hybrid DFT (HSE06) predicts that a (11-20)-oriented surface of Cu2Ni3Co (P3m1) (thickness t = 6.2 Å) (remark: doubtful: it includes the strain energy of another functional's geometry) has a surface energy of 1.49 J/m². PBEsol+DMFT predicts that a (110)-oriented surface of PdCo2Sc3 (P4/mmm) (thickness t = 8.9 Å) has a largest lasting moment of a d shell in the paramagnet of 0.352 μB, a largest instantaneous moment of a d shell of 1.453 μB and a mass enhancement of the quasiparticles of 1.325. N12 predicts that a (100)-oriented surface of GaB2P3 (Imm2) (thickness t = 6.7 Å) has an electron affinity of 4.55 eV. DFT (r2SCAN) gives Co2EuSi2 (I4/mmm) a volume of 15.3 Å³ per atom. TPSS predicts that Ba3SrAg (Pm-3m) has a density of states within about 0.4 eV of the Fermi level of 1.314 states/eV per atom. PET-OMat-S (machine-learned potential) predicts that the point defect Mg_Ti in Ti6ZrSb6 (P6/mmm) (sublattice concentration 1/12) has a substitution energy of 1.12 eV. PET-MAD-S 1.6 (machine-learned potential) gives AgBC4N4 (P-43m) an energy of formation of 0.24 eV per atom. DFT (r2SCAN) gives Ge substituting for Fe in bcc Fe (Im-3m) (1 in 32) (remark: doubtful: it includes the strain energy of another functional's geometry) a substitution energy of -0.85 eV. r2SCAN+rVV10 gives the point defect Re_In in wurtzite InN (P63mc) (sublattice concentration 1/24) (remark: doubtful: the moment doesn't fit the electron count, so bands are partly filled on this k-mesh) a net spin moment of the cell of 2.25 μB and a largest spin moment on one atom of 0.900 μB. hybrid DFT (HSE06) gives the point defect Mn_Ti (4-fold site) in Ti8C4N (R-3m) (sublattice concentration 1/16) a density of states within about 0.4 eV of the Fermi level of 0.314 states/eV per atom, a spin polarisation near the Fermi level of 2.79 %, a net spin moment of the cell of 3.58 μB and a largest spin moment on one atom of 3.006 μB. DFT (PBEsol) gives vanadium incorporated on the W sublattice (15-fold site) in FeW3B3 (Cmcm) (sublattice concentration 1/18) a density of states within about 0.4 eV of the Fermi level of 0.522 states/eV per atom. MACE-MPA-0 (machine-learned potential) gives Hf5Co4Zn (P4/mmm) (remark: without LO-TO splitting) a top optical phonon of 165 cm⁻¹. DFT (r2SCAN) predicts that a (10-11)-oriented surface of In2Ti3 (R-3m) (thickness t = 11.7 Å) (remark: doubtful) has a net moment of 0.53 μB per atom. DFT-LDA predicts that MgBi2O6 (P42/mnm) has a calculated gap between filled and empty levels of 0.069 eV. DFT (r2SCAN) gives the point defect Cr_Ga in rhombohedral perovskite GaLaO3 (sublattice concentration 1/8) a substitution energy of -1.07 eV. DFT (PBEsol) predicts that Al2GaP2Sb (Cm) has a calculated band gap of 0.72 eV. DFT (PBEsol) predicts that Pb3Mg2Se2Te3 (Immm) has a calculated band gap of 0.87 eV. DFT (r2SCAN) predicts that Ga substituting for Si (site 5 of 5) in HfCo2NiSi5 (P3m1) (1 in 20) has a lattice constant a of 3.867 Å, a lattice constant c of 9.660 Å, a mean distance from the doped site to its 4 nearest neighbours of 2.409 Å and a change in volume per atom of 0.532 %. vdW-DF-cx predicts that the neutral point defect Va_S (5-fold site) in CdLiRbS2 (C2/m) (relative to the pure elements, supercell of 30 atoms) (remark: doubtful: it includes the strain energy of another functional's geometry) has a defect formation energy of 3.01 eV. hybrid DFT (HSE06) gives a (001)-oriented surface of Cr2V3 (I4/mmm) (thickness t = 7.3 Å) a work function of 3.96 eV. r2SCAN+rVV10 gives IrYLa2O7 (Ama2) (remark: doubtful: it includes the strain energy of another functional's geometry) an energy of mixing from La3IrO7 and Y3IrO7 in the Cmcm structure of -8.319 meV/atom. TASK gives SrPbBa2O4 (Cmmm) (remark: doubtful) a mean electron mass of 1.11 electron masses. r2SCAN+rVV10 predicts that Ge substituting for V in HfV2O7 (Pa-3) (1 in 8) has a substitution energy of 5.43 eV. r2SCAN+SOC predicts that the neutral point defect H_i in Zn8Ca3Sr (P3m1) (36 atoms/cell) has a density of states within about 0.4 eV of the Fermi level of 0.413 states/eV per atom.